[LAK on r²SCAN geometries] low-density amorphous InGaZnO₄ (5.53 g/cm³), In atom (bonded to 5 O; 2.84 Å from the defect) at interstitial H (charge +1; as a hydroxyl; nearest metals Ga at 2.3 Å, In at 2.8 Å, In at 2.9 Å, In at 3.2 Å and In at 3.3 Å) (remark: such values missed their lab check, which had only other elements; a learned potential made the glass; the sign means little, as η is near 1): indium-115 quadrupolar coupling C_Q = 109 MHz